DFT results

MoO2F2(ads) on Mo(110)
functional: rev-vdW-DF2
d_min(Mo_ads-Mo_surf): 2.56 Å
shortest O–Mo bond length between adsorbate and surface: 2.10 Å
intramolecular Mo–F bond length of the adsorbed species: 1.89 Å
intramolecular Mo–O bond length of the adsorbed species: 2.12 Å